Computed values

| Crystal | Space group | System | Method | Elastic strain energy [meV/atom] | Average in-plane stress (tensile positive) [GPa] |
|---|---|---|---|---|---|
| AuAg9In2 | Cmmm | +2.4% biaxial strain in the (001) plane | PET-OMAD-S (machine-learned potential) | 5.233 | 1.688 |